## CoCdO2 (R-3m, no. 166), (11-20) in-plane biaxial strain of -3.6%
MACE-MPA-0 (machine-learned potential) results
volume: 11.4 A^3/atom

## BiAg4 (Ccce, no. 68), at 0.5 GPa
PW91 results
calculated E_g: 0.00 eV

## ZrSiO4 (F-43m)
DFT (r2SCAN) results
calculated E_g (direct): 5.447 eV

## BaCu2PI (I4mm)
DFT-PBE results
remark: doubtful: the gap is so narrow that the bands may be inverted
average electron effective mass: 0.31 m₀